DFT-PBEsol gives S substituting for F in a sheet of UO2F2 (1 in 14) (remark: doubtful: the result may have an error that comes from the set-up or the analysis) an electron affinity of 8.00 eV.

optB88-vdW gives a two-dimensional structure of InGa₂Te₂Se (No. 8) (N = 2 layers) an electron affinity of 3.82 eV.

DFT (LDA) predicts that a two-dimensional structure of ordered W₀.₅Mo₀.₅S₁.₅Se₀.₅ (No. 26) (N = 3 layers) (remark: doubtful) has an electron affinity of 5.01 eV.

DFT (r2SCAN) predicts that a lead substitutional on tin in a sheet of Sn₂HfF₈ (1/8 substitution) (remark: doubtful) has an electron affinity of 1.38 eV.

vdW-DF3-opt2 gives the (112̄0) LaYCu₂O₄ surface (No. 164) (5.5 Å thick film) an electron affinity of 2.26 eV.

DFT (r2SCAN) gives the (100) K₂MgSnTe₄ surface (No. 121) (17.1 Å thick film) an electron affinity of 4.26 eV.

HISS predicts that the (11-20) surface of TlSbTeO6 (P312) (7.9 Å film) has an electron affinity of 4.37 eV.

DFT-PBEsol predicts that the (110) BeHgS₂ surface (No. 122) (3.8 Å thick film) has an electron affinity of 3.93 eV.

rVV10 predicts that a two-dimensional structure of ordered Hf₀.₈Ti₀.₂S₀.₂Se₁.₈ (No. 8) (N = 2 layers) has an electron affinity of 5.43 eV.

r²SCAN+D3(BJ) predicts that a sheet of NiSe2 (P-3m1) (1 layer) has an electron affinity of 4.95 eV.

DFT-PBEsol gives the (100) ordered Mg₀.₂Hg₀.₈S₀.₂Te₀.₈ surface (No. 119) (9.1 Å thick film) an electron affinity of 4.51 eV.

DFT (r2SCAN) predicts that the (101̄0) GaAl₂As₃ surface (No. 186) (6.9 Å thick film) has an electron affinity of 3.76 eV.

HISS gives the (010) YScInN₃ surface (No. 59) (9.4 Å thick film) an electron affinity of 1.71 eV.

DFT-PBEsol predicts that the (010) Rb₂BaSn₂Se₄ surface (No. 12) (8.5 Å thick film) has an electron affinity of 2.53 eV.

r²SCAN+rVV10 predicts that the (100) surface of AgTaO3 (P4/mbm) (11.0 Å film) has an electron affinity of 3.73 eV.

hybrid DFT (HSE06) gives the (100) HfZrN₂O surface (No. 107) (4.0 Å thick film) an electron affinity of 1.65 eV.

DFT-PBEsol gives a cobalt substitutional on rhodium in a sheet of RhAlCl₆ (1/4 substitution) an electron affinity of 5.34 eV.

PBEsol+D3 predicts that the (110) surface of Rb3BAs2 (C2/c) (19.5 Å film) has an electron affinity of 1.11 eV.

hybrid DFT (HSE06) predicts that a (110)-cut slab of PbZrF₆ (lead hexafluorozirconate) (slab thickness of about 9 Å) has an electron affinity of 2.72 eV.

sX-LDA gives the (101̄1) facet of CsSrBr₃ (cesium strontium bromide) (No. 148) (13.4 Å thick film) an electron affinity of 2.10 eV.

DFT-PBEsol gives the (100) β-lead dioxide surface (12.5 Å thick film) an electron affinity of 7.40 eV.

DFT (LDA) gives a two-dimensional structure of PtSSe (No. 12) (N = 3 layers) an electron affinity of 4.95 eV.

HISS gives the (100) surface of Hg2ZnS3 (Cmc21) (6.0 Å film) an electron affinity of 3.79 eV.

hybrid DFT (HSE06) gives the (010) surface of CaNb2O6 (C2/m) (5.7 Å film) an electron affinity of 2.54 eV.

MS0 gives the (110) In₂SnS surface (No. 122) (4.4 Å thick film) an electron affinity of 3.61 eV.

HSE06+D3 predicts that a two-dimensional structure of SnSSe (No. 12) (layer number N = 1) has an electron affinity of 5.06 eV.

PBEsol+U gives the (100) facet of PuOBr (plutonium oxybromide) (No. 129) (4.0 Å thick film) an electron affinity of 3.39 eV.

DFT-PBEsol predicts that the (100) SrInAlTe₄ surface (No. 125) (8.2 Å thick film) has an electron affinity of 4.12 eV.

hybrid DFT (HSE06) predicts that the (001) Sr₂OPo surface (No. 129) (9.5 Å thick film) has an electron affinity of 1.89 eV.

DFT-PBEsol predicts that the (100) surface of Y2MnAsO8 (I-4m2) (7.1 Å film) has an electron affinity of 4.96 eV.

r²SCAN-L predicts that the (100) surface of BaBF5 (Pmn21) (12.4 Å film) has an electron affinity of 1.16 eV.

HISS gives the (11-20) surface of KInO2 (P63/mmc) (6.6 Å film) an electron affinity of 1.56 eV.